Computed values

a 4-layer stack of MoS2 in AbA BcB CaC AbA stacking, sites lettered from the bottom, anions in capitals; optB86b-vdW (remark: not checked against measurements; this method probably binds layers somewhat too strongly); interlayer binding energy per van der Waals gap 25.22 meV/Å^2
4-atom niobium cluster supported on bare β-Si₃N₄(0001), most favorable lying-down configuration; r²SCAN+rVV10 (remark: the surface is metastable, as it has a lower form); r_min(Nb-Nb) within the cluster 2.37 Å; nearest-neighbor distance to a surface N atom 2.00 Å; cluster net charge from Bader analysis 4.30 e; sum of the Hirshfeld spin moments of the cluster atoms 3.7 Bohr magnetons; energy to detach the cluster from the support with its shape held frozen (positive if bound) 21.14 eV
SiH3SiHSiH3 adsorbed on Ni-terminated δ-Ni2Si(100) (axes b < a < c) precovered with 5.7 CO per nm², 1.05 nm² cell; r²SCAN+rVV10//rev-vdW-DF2 (remark: the same calculation in rev-vdW-DF2 missed its lab check on clean surfaces; the layer rearranges into a higher form than its reference, and a lower one may exist; an adsorbate has partly split); formation energy ΔEf with respect to gaseous SiH₄ and H₂ -1.92 eV
(Ca, Ti)-codoped Al₀.₆₇Sc₀.₃₃N in the rocksalt structure (2.08% and 2.08% of cation sites, respectively), no applied stress, one SQS realization with cell contents Al₃₀Sc₁₆TiCaN₄₈; DFT (r2SCAN) (remark: the same calculation in r2SCAN+rVV10 missed its lab check); energy above the wurtzite phase 148.4 meV per formula unit
amorphous gallium zinc oxide with an atomic Ga:Zn ratio of 2:1, 17 O atoms (those within 4 Å of the defect) at an O vacancy with one H 3.0 Å away (charge -1; as H on metal; the missing O was bonded to 2 Ga and 2 Zn; the metals nearest to the vacant site are Ga at 1.1 Å, Ga at 1.7 Å, Zn at 2.5 Å, Ga at 3.2 Å and Zn at 3.4 Å); DFT (r2SCAN) (remark: not checked against measurements; a learned potential made the glass; metals trap two of the electrons; includes a lasting rearrangement of the glass; without the cell's charged background, about 0.2 eV higher per unit of positive charge); average initial-state O 1s BE shift vs. the same atoms in the defect-free cell -0.06 eV
silicon-doped wurtzite AlN (6.25% of the cation sites) with 2.08% compensating cation vacancies, (0001) film under 0% biaxial strain, one quasirandom Al₄₄Si₃N₄₈ supercell, lowest of the unconstrained polarization-reversal paths found, 48 f.u. reversed; DFT (r2SCAN) (remark: not checked against measurements); switching barrier Eb 68.0 meV per formula unit
TaN (P-62m), Au migration by the vacancy mechanism, on Ta's site, paired with a vacancy of Ta; PBEsol on r²SCAN geometries (remark: not checked against measurements; activation energies built on it missed their lab check); Em along [001] 4.20 eV; upper-bound activation energy for migration in three dimensions 6.44 eV; highest transition-state energy among the impurity hops, referenced to the ground-state impurity–vacancy complex 4.09 eV
4H-silicon carbide (P6₃mc), Al_Si–V_C pair, hexagonal C site plus cubic (k) Si site, M(q = 0) = 1 μ_B, M(q = -1) = 0 μ_B; DD-r²SCAN (remark: the spin is unsure); ε(0/1-) − Ev 2.66 eV; Ec − ε(0/1-) 0.84 eV
CH₃CH(CH₃)OH* → CH₃C(CH₃)OH* + H* on Mo(110) already carrying 4.5 × 10¹⁴ N(CH₃)₂/cm², slab cell with a surface area of 1.12 nm²; RPBE//rev-vdW-DF2 (remark: the layer rearranges into a higher form than its reference, and a lower one may exist; the reactant is unbound in this method, so this means little); activation energy from the adsorbed reactant 3.14 eV
unmodified anatase TiO₂(101), ligand transfer O* + MoF6 → O-MoF5* + F*, which hands F to a top Ti atom (originally bonded to 5 O), 1.55 nm² slab cell; RPBE//r²SCAN+rVV10 (remark: not checked against measurements); adsorption energy of the unreacted molecule (negative = exothermic) 0.30 eV; reaction energy from the separated reactants to the product -0.63 eV
α-Al2O3 (R-3c), C on O's site next to N on O's site, charge 0, C1 symmetry, local vibrational mode: the only one; RPBE at r²SCAN's lattice (remark: its lab check passed, but had no case like this); harmonic wavenumber ν̃ 954 cm⁻¹
Al(C₂H₅)I₂ on Al-terminated D0₂₃-ZrAl₃(110); RPBE//rev-vdW-DF2 (remark: the same calculation in rev-vdW-DF2 missed its lab check on binding energies; some starts fell apart, so it may be short-lived); harmonic ΔG_ads at 200 °C, 10 Pa 0.29 eV; harmonic ΔG_ads at 300 °C, 10 Pa 0.58 eV; harmonic ΔG_ads at 400 °C, 10 Pa 0.86 eV
Si-for-C substitution in the near-interface region of the SiO₂/4H-SiC(11-20) stack, distance to interface 1: 6.8 Å, within 4H-SiC, site coordination: 4 Si; hybrid DFT (HSE06) (remark: one site in one model); net spin magnetic moment in charge state 0 0.00 Bohr magnetons; d_min of the Si atom (bond to Si, q = 0) 2.150 Å; partial charge of the silicon atom from intrinsic atomic orbitals, charge state 0 -0.27 e
interstitial Rh atom in a-SiO₂ with an OH:Si ratio of 1:6, q = -1, average of the lowest-energy sites of the cells; DFT (r2SCAN) (remark: this method missed its lab check; the glass is a bond-switching model); first-neighbour distance of the Rh atom 1.68 Å
Ag at the coincidence-site interface formed by joining Mo(110) to Ti(0001), solute coverage 1 atom per 1.05 nm², 15:14 coincidence cell, 0.4° rotation, Ti strained 1.4% and -0.6%; RPBE (remark: the same calculation in r2SCAN missed its lab check; an idealized interface, with no sites tried inside the Ti; the partner has distorted; a lower, rearranged form isn't counted; the host has moments that may be an artifact); solute-induced change in the work of separation per solute atom in the Rice-Wang model, solute on the Mo side after fracture (negative = embrittling) -1.01 eV
Sc₂O₃ in non-crystalline form, one triplet O2 molecule, at one cell's bottleneck, in a ring of 4 Sc and 4 O atoms, centred 1.1 Å from the nearest atom of the undisturbed glass, closest contact O to Sc 2.21 Å; r²SCAN+rVV10 (remark: not checked against measurements; a learned potential made the glass; bonds of the glass change; the search can miss sites where the gas takes an electron or reacts; for the intact gas, which may also react with the glass; the gas is partly an ion, which semilocal DFT favours; some of the gas's spin passes to the glass; one of the path's saddles is unconfirmed, so the barrier may be too low; a lower path may be missing); overall permeation barrier along the optimal minimum-energy path (MEP) through the glass, referenced to the isolated gas species 3.11 eV; migration energy Em (deepest site to the peak of the lowest-barrier path across the glass) 2.51 eV; ZPE correction to the permeation barrier 0.04 eV
reaction Ru(EtCp)(dmpd)* → Ru(EtCp)* + dmpd* on Ru(10-15) precovered with 1.2 dmpd per nm², 1.69 nm² cell, dmpd: 2,4-dimethylpentadienyl; rev-vdW-DF2; breaking Ru-C bond distance at the TS 2.52 Å; ν‡ (magnitude of the imaginary frequency, fixed slab) 160 cm⁻¹; q_Bader(ads) at the TS -0.59 e; zero-point energy contribution to the forward activation barrier -0.01 eV
F-43m ZnTe with [Cu_Zn] = 1.1×10²¹ cm⁻³ (6.25% of Zn sites), periodic doping, neutral charge state, lattice vectors held at pristine r2SCAN+rVV10 values, SOC off; DFT (r2SCAN) (remark: not checked against measurements); valence band maximum minus Fermi energy for the pristine crystal with an equal number of holes in the rigid-band picture 0.252 eV; Fermi-level DOS of the undoped crystal in the rigid-band approximation (RBA) at the same hole density p 7e+21 per eV per cm³
reaction AlH2(dmap)* → AlH2* + dmap* on Al/Cu-terminated θ-CuAl2(101), dmap: 1-dimethylamino-2-propoxide; harmonic transition-state theory on rev-vdW-DF2 (remark: this method missed its lab check on barriers; the barrier may be far too high, as the path may not begin at the reactant's lowest pose; DFT didn't follow the whole path); log10 of the backward rate constant in site⁻¹ s⁻¹ at 300 °C and unit coverages 7.1; log10 of the reactive sticking coefficient at 300 °C 0.0
a Si dangling bond (backed by one Ge, one O and one Si) near the interface of SiO2 on Si0.5Ge0.5(001) strained to Si, 0.7 Å into the Si0.5Ge0.5 from interface 2, total charge 0, reaction: Si• + HF → Si-F + H; LC-ωPBE (remark: one path at one site in one model; the released atom ends up bonded, not free; an end point may not be fully relaxed; the climb out of an intermediate well exceeds this barrier; more than one step, with one saddle converged; the path dips below its start; not checked against measurements); forward reaction barrier 0.48 eV
wurtzite gallium nitride (P6₃mc), In_Ga–V_Ga pair, charge -1, spin 1, about Cs symmetry, nucleus: Ga with 4 N at 1.92 to 1.95 Å, 1.93 Å from the atom with the most spin, mean of 2 alike; r²SCAN on HSE06 geometries (remark: the sign means little, as η is near 1); ⁶⁹Ga quadrupole coupling constant -9.34 MHz
polar orthorhombic (Pca21) HfO2 with Nd on 6.25% of the cation sites and compensating vacancies on 1.56% of the O sites, (001) film at -2% biaxial strain, one quasi-random Hf30Nd2O63 cell, uniform polarization reversal through the tetragonal structure; DFT (r2SCAN) (remark: the same calculation in r2SCAN+rVV10 missed its lab check; the tetragonal structure is distorted; real films switch at far lower fields); intrinsic coercive field for forward switching, from the steepest slope of the energy path 22.6 MV/cm; theoretical intrinsic coercivity from the steepest slope of the polarization-reversal path, backward 11.4 MV/cm
AlPt (P2₁3), free-standing (100) slab, 0.73 nm thick,, 6 at. layers, each face Al/Pt-term. and cut 0.92 Å above next Al/Pt layer, ordered Cl(ads) on top face, 4.2 at./nm², T = 300 K, I ∥ higher-conductance in-plane <100>; PBEsol on rescaled r²SCAN geometries (remark: not checked against measurements); conductance per unit width in the ballistic limit 3.56 G₀/nm; area-specific ballistic conductance G_bal/A 0.377 ×10¹⁵ S/m²; per-area ballistic conductance ratio (G/A)/(G/A)_bulk 1.81; σ/σ_bulk in the constant relaxation time approximation with τ = τ_bulk 1.64; fraction of the adsorbate-free film's ballistic conductance along the same lattice direction 0.787
a-SiO₂ (4.1 Si-CH₃/nm²), etch step (*O)2Si(CH3)2 + HF(g) + NH3(g) → (*O)SiF(CH3)2 + *OH + NH3(g) (HF breaking the Si-O back bond, with NH3 as the proton's relay), Si center, neighbors before reaction O (1.64 Å), O (1.65 Å), C (1.84 Å) and C (1.85 Å), scission of the 1.64 Å bond, 1.45 nm² cell; HSE06-D3(BJ)//r²SCAN+rVV10 with a CCSD(T) cluster correction (remark: not checked against measurements; may include the release of crowding strain; one patch of a glass that a learned potential made; one site of one small amorphous model); net energy change from isolated reactants to isolated products -0.34 eV; reaction energy from separated reactants to adsorbed products -0.94 eV
Si-N bond-breaking reaction in wet etching of silicon nitride (modeled as a Si(NHSiH₃)₂(NH₂)-NHSiH₃ cluster) by aqueous OH⁻ with N(CH₃)₄⁺, associative route in 1 M pre-associated etchant with 3 extra explicit solvent waters; PBE0-D3(BJ)/SMD//B3LYP-D4 (remark: this method missed its lab check); Gibbs free energy of association of the separated reactants into the reactant complex at 25 °C 20.4 kJ/mol; G(TS1) − G(separated reactants) for Si–O formation at 25 °C 47.6 kJ/mol; G(first intermediate, adduct) − G(separated reactants) at 25 °C 24.8 kJ/mol; free energy of the hydrogen-transfer transition state TS2 with respect to the isolated reactants at 25 °C 40.2 kJ/mol; G(INT2, adduct) − G(separated reactants) at 25 °C 41.5 kJ/mol; product-complex free energy at 25 °C, referenced to the free reactants -33.0 kJ/mol
SnO₂ in non-crystalline form, reaction Sn-O + HBr → Sn-Br + H-O of one molecule with one Sn-O bond, at a typical 2.05 Å bond making Sn–O–Sn angles of 102° and 130°, target Sn bonded to 6 O, leaving O to 3 Sn; r²SCAN+rVV10 (remark: this method missed its lab check on reaction energies; a learned potential made the glass; other bonds change too; the search is unsure in glasses with a metal; includes a lasting rearrangement of the glass); free energy change of the reaction at 25 °C with every gaseous species at 1 bar 3.23 eV; free energy change of the reaction at 400 °C with every gaseous species at 1 bar 3.87 eV; free energy change of the reaction at 900 °C with every gaseous species at 1 bar 4.70 eV
Ga–As bond cleavage in Ga(OH)₂(H₂O)-AsH₂ (a cluster model of GaAs) by H₃PO₄ in aqueous solution, 3 additional explicit water molecules, 1 M etchant, pathway in which the metal first binds the incoming group; r²SCAN-D4/SMD//B3LYP-D4 (remark: this method missed its lab check; includes the metal's uptake of water; the metal may hold too few waters); second-intermediate free energy referenced to the free reactants (bond not yet broken, entering group other than water bonded to the metal, 25 °C) -13.5 kJ/mol
bare W(110), C atom (bonded to H, 2 C and Ru; one of 5 alike) of intact adsorbed RuCpEt(CO)2, coverage 0.88 per nm²; r²SCAN ΔSCF on r²SCAN+rVV10 geometries (remark: not checked against measurements; a charge-transfer final state, so the main line may lie higher); core-level C 1s binding-energy shift (relative to C bonded to H, 2 C and Ru in gaseous RuCpEt(CO)2, after adding the adsorbate-free surface's work function) -0.94 eV; final-state (screening) part of the C 1s shift (relative to C bonded to H, 2 C and Ru in gaseous RuCpEt(CO)2, after adding the adsorbate-free surface's work function) -1.98 eV
CH₃CH₂I* → CH₃CHI* + H* on Ir(111) already carrying 7.8 × 10¹⁴ CO/cm², slab cell with a surface area of 1.03 nm²; rev-vdW-DF2 (remark: this method missed its lab check on clean surfaces' barriers; the layer rearranges into a higher form than its reference, and a lower one may exist; an adsorbed state may be short-lived; the barrier may be too high, as the path starts above the reactants' lowest state); reverse activation barrier from the separately adsorbed products 1.18 eV
a-InGaZnO (In:Ga:Zn = 1:4:1), In atom (bonded to 5 O at 2.04 to 2.18 Å), pristine, quenched model 7; HSE06 on r²SCAN geometries (remark: such values missed their lab check, which had only other elements; a learned potential made the glass); ¹¹⁵In nuclear quadrupole coupling constant (C_Q) 87 MHz
H-terminated Si(110) (apart from the reaction site), loss peak (mostly the Si-H stretch of SiH bonded to three Si) in the infrared difference spectrum (after less before, reacting groups only, field normal to the surface, 20 cm-1 line width) of the step SiH3CH3(g) → SiH3* + CH3* (at two bonded surface atoms (bare Si and bare Si)), 1.3 nm² per periodic cell; r²SCAN+rVV10 (remark: the product may have lower forms); band position (harmonic approximation) 2157 cm⁻¹
HfSiO4 (I41/amd), Ti on Hf's site, charge -1, spin 1/2, about D2d symmetry, nucleus: Si with 4 O at 1.61 to 1.63 Å, 2.97 Å from the atom with the most spin, mean of 2 alike; DD-PBE0 on HSE06 geometries (remark: the isotropic part lacks core polarization); ²⁹Si isotropic hyperfine coupling constant -0.60 MHz; axial component b of the ²⁹Si hyperfine tensor (A∥ = a + 2b) -0.54 MHz